crystal, space group, system, theory, remark, result, experiment
CaMg3C4O12, R32, -, DFT-LDA, -, calculated widest band gap in the vicinity of the Fermi level 4.778 eV; calculated E_LUMO − E_HOMO 4.778 eV, -
Mo3GeSi5, Imm2, "(110) surface, 12.2 Å film", DFT (PBEsol), -, work function φ 4.6 eV, -
NbVW2, F-43m, "Ti substituting for V, 1 in 8", r2SCAN meta-GGA, -, lattice parameter along the a axis 6.320 Å; average distance from the impurity site to the 8 nearest atoms 2.766 Å; change in average atomic volume 0.533 %, -
Ba2NiAuAs2, "P-6m2, no. 187", "neutral interstitial Au (Au_i), 24-atom cell, from the pure elements", DFT (PBEsol), doubtful: two programs disagree under PBEsol, E_f 0.1 eV, -
ScAgSn, "P-6m2, no. 187", "(11-20) face, 4.7 Å film", SCAN, -, D(E) averaged from about 0.2 eV below to about 0.2 eV above EF 0.934 states/eV per atom, -
ScHfIr2, "I4/mmm, no. 139", -, optB88-vdW, -, calculated band-gap energy 0.0 eV, -
BeAg2SiS4, "I-4, no. 82", "Ge-on-Si substitution (Ge_Si), 1 in 5", r2SCAN meta-GGA, -, ΔE_sub 1.0 eV, -
1T-VSe2, P-3m1, "Nb substituting for V, 1 in 9", HSE06+D3(BJ), -, D(E) averaged from about 0.4 eV below to about 0.4 eV above EF 0.198 states/eV per atom; spin polarization near EF 57.05 %; net magnetic moment of the simulation cell (spin only) 9.745 μB; largest atomic spin magnetic moment 1.610 μB, -
Zr2TiSn2Se10, C2/m, "neutral Ti-on-Zr antisite, 30-atom cell", r²SCAN+D3(BJ), -, mean outward relaxation of the nearest neighbours around the defect -0.102 Å; largest atomic shift in the host crystal 0.122 Å, -
Ag3AsS4, Pmn21, -, HISS, doubtful, calculated widest band gap in the vicinity of the Fermi level 2.309 eV, -
K2H6CoP2O8, "C2/m, no. 12", "neutral H vacancy (V_H) (next to 1 P), 38-atom cell", r2SCAN meta-GGA, -, largest atomic spin magnetic moment 2.671 μB, -
ZrTiN, "Pmn21, no. 31", -, DFT (PBEsol), -, formation energy from the elements -1.4 eV atom⁻¹, -
full-Heusler MnCo2Al, -, -, PBEsol+SOC, -, net magnetic moment μ 1.0 Bohr magnetons per atom, saturation moment per atom 1 μB
Zn2In2S5, "R3m, no. 160", "Br-on-S substitution (Br_S) (next to 1 Zn), 1 in 20", rVV10, -, ΔE_sub 0.3 eV, -
vacancy-ordered double perovskite Cs2TeBr6, -, "Cl-on-Br substitution (Cl_Br), 1 in 24", DFT (PBEsol), -, ΔE_sub -0.2 eV, -
WC-type RuB, -, -, r²SCAN+SOC, doubtful: it includes the strain energy of another functional's geometry, formation energy from the elements -0.4 eV atom⁻¹, -
BaZrSn2O7, "C2, no. 5", -, HSE06 hybrid DFT, -, calculated band-gap energy 4.1 eV, -
NiCuC4N4, -, "neutral C antisite on the N site (C_N) in a sheet, 20-atom cell", N12-SX, -, EA 5.0 eV, -
Ni5Ga2Sb, I4/mmm, "neutral Sb vacancy, 32-atom cell", r²SCAN+SOC, -, D(E) averaged from about 0.4 eV below to about 0.4 eV above EF 0.656 states/eV per atom, -
MgPb2Sn2S5, "R3m, no. 160", -, DFT (PBEsol), -, lowest zone-centre optic mode frequency (negative when imaginary) 36.56 cm^-1, -
BaAg2Bi2, "P-1, no. 2", "Pb-on-Ag substitution (Pb_Ag) (6-fold site), 1 in 12", MGGAC, -, D(E) averaged from about 0.4 eV below to about 0.4 eV above EF 0.308 states/eV per atom, -
MnRhCoZn, "F-43m, no. 216", "(110) face, 6.1 Å film", r2SCAN meta-GGA, doubtful, work function φ 4.5 eV, -
Pd6NiIn5, "Immm, no. 71", -, DFT (PBEsol), -, average volume per atom 16 Å^3/atom, -
CrFe2Ni5, I4/mmm, -, MEAM (force field), -, modulus of rigidity (Hill average) 80.43 GPa; VRH Young's modulus 210.7 GPa; elastic constant C11 305.8 GPa; elastic constant C12 105.7 GPa; elastic constant C13 143.4 GPa; elastic constant C33 265.9 GPa, -
NaGeP, "P63mc, no. 186", "(11-20) face, 7.2 Å film", DFT-LDA, -, ionization potential (IP) 3.8 eV, -
Y9In3O2, "P-3m1, no. 164", "Cd-on-In substitution (Cd_In) (site 1 of 2), 1 in 6", MS1, -, D(E) averaged from about 0.4 eV below to about 0.4 eV above EF 0.771 states/eV per atom, -
NaCd2InS4, "Cm, no. 8", -, MS0, -, calculated band-gap energy 1.7 eV, -
Pd4Ga3Ge, "R3, no. 146", -, r2SCAN meta-GGA, -, D(E) averaged from about 0.4 eV below to about 0.4 eV above EF 0.206 states/eV per atom, -
keatite (SiO2), -, "Fe-on-Si substitution (Fe_Si) (site 1 of 2), 1 in 12", r²SCAN+rVV10, doubtful: it relaxed to a cell whose proportions differ from the given one's by over 8%, net magnetic moment of the simulation cell (spin only) 4 μB; largest atomic spin magnetic moment 2.969 μB, -
HfTa5W6, "C2/m, no. 12", "neutral Ta vacancy (V_Ta) (site 2 of 3), 24-atom cell, from the pure elements", r²SCAN+SOC, doubtful: it includes the strain energy of another functional's geometry, E_f 4.9 eV, -
CrRh2, -, "slab cut parallel to the (001) plane, about 11 Å thick, with W for the outermost Cr", TM, -, work function φ 5.0 eV, -
Y2Au2Pb, "P42/mnm, no. 136", "(100) face, 11.9 Å film", r2SCAN meta-GGA, -, D(E) averaged from about 0.4 eV below to about 0.4 eV above EF 0.552 states/eV per atom, -